Computed values

Formula, Symmetry, System, Functional, Result
monoclinic HfO2, P21/c, "Nb on Hf's site next to a vacancy of O, charge -1, spin 1, on the O site with 4 Hf at a mean 2.20 Å, about C1 symmetry, nucleus: Hf with 6 O at 2.07 to 2.20 Å, 3.27 Å from the atom with the most spin", PBEsol on HSE06 geometries, site spin magnetisation (Voronoi-cell integration) 0.066 electrons
zinc-blende InP, F4̄3m, "sodium dopant on an indium site (Na_{In}), charge -1, spin 1/2, about C3v symmetry, nucleus: P with 4 In at 2.56 Å, 3.86 Å from the atom with the most spin, mean of 3 alike", HSE06, site spin magnetisation (Voronoi-cell integration) 0.048 electrons; s contribution to the site's PAW-sphere spin magnetisation 0.002 electrons; PAW-sphere p spin population of the atom 0.028 electrons